RPA@r2SCAN predicts that CsNa₂VO₄ (space group I4̄2m) has a ΔEf of -2.28 eV per atom.
PET-OMat-S (machine-learned potential) gives CrRu₂ZnCd (space group Pmmn) a ΔEf of 0.10 eV per atom.
r2SCAN meta-GGA predicts that HfZr2NbO8 (space group I4/mmm) has a ΔEf of -3.46 eV per atom.
r2SCAN meta-GGA gives Ta₃W₃Cr₂ (space group Immm) a ΔEf of 0.06 eV per atom.